First-principles data

We ran SevenNet-l3i5 (machine-learned potential) on AuNa₂KSe₂ [Pnnm] and found that its shear modulus (Hill average) is 7.10 GPa, its Young's modulus (Hill average) is 18.88 GPa, its Poisson's ratio (Hill average) is 0.329, its longitudinal speed of sound in a polycrystal is 2.546 km/s, its transverse speed of sound in a polycrystal is 1.286 km/s and its elastic Debye temperature is 140.8 K. When H₂HgNCl [Pmma] (+0.5% axial strain in the [010] direction) is calculated with HSE06+D3, the calculated band gap is 3.86 eV. We ran HSE06 on Zn₃LiRbO₄ [Cm] and found that its density is 5.098 g/cm³, its mean distance to the nearest neighbour is 2.049 Å, its lattice constant a is 11.62 Å, its lattice constant b is 3.377 Å, its lattice constant c is 8.206 Å and its β of the conventional cell is 134.5 °. We ran PBEsol on wurtzite aluminum monophosphide [P6₃mc] and found that its shear modulus (Hill average) is 44.30 GPa, its Young's modulus (Hill average) is 113.6 GPa, its elastic constant C11 is 152.2 GPa, its elastic constant C12 is 60.99 GPa, its elastic constant C13 is 45.78 GPa and its elastic constant C33 is 172.3 GPa. When Cs₂SeI₄ [I4/mmm] (biaxially strained by +3% in the (001) plane) is calculated with r2SCAN+D4 (remark: without LO-TO splitting), the highest zone-center phonon frequency is 135 cm⁻¹. When PSeCl [P3m1] is calculated with HSE06+D3, the calculated smallest direct gap is 1.662 eV. When ordered KAlSe₀.₅S₁.₅ [P1] is calculated with r²SCAN, the highest zone-centre vibration of the computed cell is 526.7 cm⁻¹ and the energy of mixing from KAlS2 and KAlSe2 in the C2 structure is -1.822 meV/atom. We ran HSE06 on scandium monosilicate (Sc₂SiO₅) [Cmc2₁] and found that its formation energy is -3.36 eV per atom.